Calculated properties

Mg₆CoFe₁₇O₃₁N (space group P1)
functional: HSE
calculated minimum direct band gap: 2.07 eV